Computed values

Compound	Space group	Case	Functional	Remark	Result	observed
MnGeS2	#12	(001)-plane biaxial strain: -1%	WC	-	max. atomic spin moment ms 4.117 μ_B	-
cubic perovskite KMnF3	Pm-3m	spins alternating (110) planes	PBE	-	max. atomic spin moment ms 4.849 μ_B	KMnF3 (perovskite, Pm-3m): ordered moment = 5.1 μB (for Mn, neutron diffraction)
MnFeGa4O8	F-43m	-1.2% uniaxial strain along [110]	PBEsol	not the ground state	max. atomic spin moment ms 4.362 μ_B; strain energy 0.959 meV per atom; uniaxial stress (tension positive) -2.296 GPa	-
rutile manganese(II) fluoride	#136	(001)-plane biaxial strain: +2.4%	HSE03	not the ground state	max. atomic spin moment ms 4.653 μ_B	unstrained MnF2 (rutile, P42/mnm): ordered moment = 5 μB (for Mn)